Simulation summary

| Formula | Space group | Case | Method | Remark | Result |
|---|---|---|---|---|---|
| KScS2 | R-3m | temperature: 300 | Boltzmann equation in PET-MAD, on a structure that the potential relaxed and DFT didn't | - | mean LTC at room temperature (phonon Boltzmann equation, machine-learned force field) 5.95 W/m·K; MLIP-BTE lattice thermal conductivity κ$_{L}$ in the best-conducting direction at room temperature 6.97 W/m·K; κ$_{L}$ along the lowest-κ direction at room temperature (MLIP, BTE) 3.91 W/m·K; anisotropy factor κ$_{lat}$(max)/κ$_{lat}$(min) at room temperature from the BTE with MLIP force constants 1.78; average isotopically pure lattice thermal conductivity at room temperature (BTE, machine-learning potential) 6.01 W/m·K; average phonon linewidth-to-frequency ratio at room temperature from the Boltzmann transport equation with a machine-learned interatomic potential 1.46 % |
| Zn$_{4}$AlAsS$_{4}$ | R3m | temperature: 300 | Boltzmann equation in PET-MAD, on a structure that the potential relaxed and DFT didn't | - | mean LTC at room temperature (phonon Boltzmann equation, machine-learned force field) 22.76 W/m·K; MLIP-BTE lattice thermal conductivity κ$_{L}$ in the best-conducting direction at room temperature 23.57 W/m·K; κ$_{L}$ along the lowest-κ direction at room temperature (MLIP, BTE) 21.12 W/m·K; anisotropy factor κ$_{lat}$(max)/κ$_{lat}$(min) at room temperature from the BTE with MLIP force constants 1.12; average isotopically pure lattice thermal conductivity at room temperature (BTE, machine-learning potential) 23.75 W/m·K; average phonon linewidth-to-frequency ratio at room temperature from the Boltzmann transport equation with a machine-learned interatomic potential 1.55 % |
| sodium copper oxide (Na$_{2}$CuO$_{2}$) | Immm | temperature: 300 | Boltzmann equation in PET-OMat, on a structure that the potential relaxed and DFT didn't | without scattering by spins | mean LTC at room temperature (phonon Boltzmann equation, machine-learned force field) 10.07 W/m·K; MLIP-BTE lattice thermal conductivity κ$_{L}$ in the best-conducting direction at room temperature 17.30 W/m·K; κ$_{L}$ along the lowest-κ direction at room temperature (MLIP, BTE) 6.21 W/m·K; anisotropy factor κ$_{lat}$(max)/κ$_{lat}$(min) at room temperature from the BTE with MLIP force constants 2.79; average isotopically pure lattice thermal conductivity at room temperature (BTE, machine-learning potential) 10.11 W/m·K; κ$_{L}$ along a at room temperature (MLIP, BTE) 6.69 W/m·K |
| Os3GaAlSi3 | P-1 | temperature: 300 | Boltzmann equation in PET-MAD, on a structure that the potential relaxed and DFT didn't | - | mean LTC at room temperature (phonon Boltzmann equation, machine-learned force field) 8.58 W/m·K; MLIP-BTE lattice thermal conductivity κ$_{L}$ in the best-conducting direction at room temperature 9.65 W/m·K; κ$_{L}$ along the lowest-κ direction at room temperature (MLIP, BTE) 7.37 W/m·K; anisotropy factor κ$_{lat}$(max)/κ$_{lat}$(min) at room temperature from the BTE with MLIP force constants 1.31; average isotopically pure lattice thermal conductivity at room temperature (BTE, machine-learning potential) 8.66 W/m·K; average phonon linewidth-to-frequency ratio at room temperature from the Boltzmann transport equation with a machine-learned interatomic potential 1.08 % |
| silver copper oxide (AgCu$_{3}$O$_{2}$) | R$\bar{3}$m | temperature: 300 | Boltzmann equation in PET-MAD, on a structure that the potential relaxed and DFT didn't | - | mean LTC at room temperature (phonon Boltzmann equation, machine-learned force field) 2.80 W/m·K; MLIP-BTE lattice thermal conductivity κ$_{L}$ in the best-conducting direction at room temperature 3.31 W/m·K; κ$_{L}$ along the lowest-κ direction at room temperature (MLIP, BTE) 2.54 W/m·K; anisotropy factor κ$_{lat}$(max)/κ$_{lat}$(min) at room temperature from the BTE with MLIP force constants 1.30; average isotopically pure lattice thermal conductivity at room temperature (BTE, machine-learning potential) 2.81 W/m·K; average phonon linewidth-to-frequency ratio at room temperature from the Boltzmann transport equation with a machine-learned interatomic potential 3.16 % |
| ZnGaON | Pna21 | temperature: 300 | Boltzmann equation in PET-MAD, on a structure that the potential relaxed and DFT didn't | - | mean LTC at room temperature (phonon Boltzmann equation, machine-learned force field) 30.68 W/m·K; MLIP-BTE lattice thermal conductivity κ$_{L}$ in the best-conducting direction at room temperature 32.80 W/m·K; κ$_{L}$ along the lowest-κ direction at room temperature (MLIP, BTE) 29.06 W/m·K; anisotropy factor κ$_{lat}$(max)/κ$_{lat}$(min) at room temperature from the BTE with MLIP force constants 1.13; average isotopically pure lattice thermal conductivity at room temperature (BTE, machine-learning potential) 31.74 W/m·K; average phonon linewidth-to-frequency ratio at room temperature from the Boltzmann transport equation with a machine-learned interatomic potential 1.11 % |
| Li2CuTaS4 | P-42m | temperature: 300 | Boltzmann equation in PET-MAD, on a structure that the potential relaxed and DFT didn't | - | mean LTC at room temperature (phonon Boltzmann equation, machine-learned force field) 4.58 W/m·K; MLIP-BTE lattice thermal conductivity κ$_{L}$ in the best-conducting direction at room temperature 8.81 W/m·K; κ$_{L}$ along the lowest-κ direction at room temperature (MLIP, BTE) 2.46 W/m·K; anisotropy factor κ$_{lat}$(max)/κ$_{lat}$(min) at room temperature from the BTE with MLIP force constants 3.59; average isotopically pure lattice thermal conductivity at room temperature (BTE, machine-learning potential) 4.60 W/m·K; average phonon linewidth-to-frequency ratio at room temperature from the Boltzmann transport equation with a machine-learned interatomic potential 4.90 % |
| magnesium zinc arsenide (MgZn$_{2}$As$_{2}$) | P4$_{2}$/nmc | temperature: 300 | Boltzmann equation in PET-MAD, on a structure that the potential relaxed and DFT didn't | - | mean LTC at room temperature (phonon Boltzmann equation, machine-learned force field) 0.93 W/m·K; MLIP-BTE lattice thermal conductivity κ$_{L}$ in the best-conducting direction at room temperature 0.98 W/m·K; κ$_{L}$ along the lowest-κ direction at room temperature (MLIP, BTE) 0.85 W/m·K; anisotropy factor κ$_{lat}$(max)/κ$_{lat}$(min) at room temperature from the BTE with MLIP force constants 1.15; average isotopically pure lattice thermal conductivity at room temperature (BTE, machine-learning potential) 0.94 W/m·K; average phonon linewidth-to-frequency ratio at room temperature from the Boltzmann transport equation with a machine-learned interatomic potential 7.56 % |
| CaPtO3 | Cmcm | temperature: 300 | Boltzmann equation in PET-MAD, on a structure that the potential relaxed and DFT didn't | - | mean LTC at room temperature (phonon Boltzmann equation, machine-learned force field) 27.98 W/m·K; average isotopically pure lattice thermal conductivity at room temperature (BTE, machine-learning potential) 28.42 W/m·K; average phonon linewidth-to-frequency ratio at room temperature from the Boltzmann transport equation with a machine-learned interatomic potential 0.71 %; coherence (tunnelling) conductivity normalised to total κ$_{L}$ at room temperature (BTE, MLIP force constants) 0.64 %; 4ph share of the total scattering rate of heat-carrying phonons at room temperature (phonon BTE with an ML potential) 5.1 %; MFP below which phonons contribute 50% of κ$_{lat}$ at room temperature (ML potential, BTE) 49.5 nm |
| Tl4Al3Si3O12F | P-43n | temperature: 300 | Boltzmann equation in PET-MAD, on a structure that the potential relaxed and DFT didn't | - | mean LTC at room temperature (phonon Boltzmann equation, machine-learned force field) 1.34 W/m·K; MLIP-BTE lattice thermal conductivity κ$_{L}$ in the best-conducting direction at room temperature 1.34 W/m·K; κ$_{L}$ along the lowest-κ direction at room temperature (MLIP, BTE) 1.34 W/m·K; anisotropy factor κ$_{lat}$(max)/κ$_{lat}$(min) at room temperature from the BTE with MLIP force constants 1.00; average isotopically pure lattice thermal conductivity at room temperature (BTE, machine-learning potential) 1.34 W/m·K; average phonon linewidth-to-frequency ratio at room temperature from the Boltzmann transport equation with a machine-learned interatomic potential 4.89 % |
| Ni2O3 | C2/m | temperature: 300 | Boltzmann equation in PET-OMat, on a structure that the potential relaxed and DFT didn't | without scattering by spins | mean LTC at room temperature (phonon Boltzmann equation, machine-learned force field) 10.64 W/m·K; MLIP-BTE lattice thermal conductivity κ$_{L}$ in the best-conducting direction at room temperature 17.94 W/m·K; κ$_{L}$ along the lowest-κ direction at room temperature (MLIP, BTE) 4.26 W/m·K; anisotropy factor κ$_{lat}$(max)/κ$_{lat}$(min) at room temperature from the BTE with MLIP force constants 4.21; average isotopically pure lattice thermal conductivity at room temperature (BTE, machine-learning potential) 10.83 W/m·K; κ$_{L}$ along a at room temperature (MLIP, BTE) 7.20 W/m·K |
| CsHgAlTe3 | C2/c | temperature: 300 | Boltzmann equation in PET-MAD, on a structure that the potential relaxed and DFT didn't | - | mean LTC at room temperature (phonon Boltzmann equation, machine-learned force field) 0.30 W/m·K; MLIP-BTE lattice thermal conductivity κ$_{L}$ in the best-conducting direction at room temperature 0.43 W/m·K; κ$_{L}$ along the lowest-κ direction at room temperature (MLIP, BTE) 0.23 W/m·K; anisotropy factor κ$_{lat}$(max)/κ$_{lat}$(min) at room temperature from the BTE with MLIP force constants 1.90; average isotopically pure lattice thermal conductivity at room temperature (BTE, machine-learning potential) 0.30 W/m·K; average phonon linewidth-to-frequency ratio at room temperature from the Boltzmann transport equation with a machine-learned interatomic potential 3.90 % |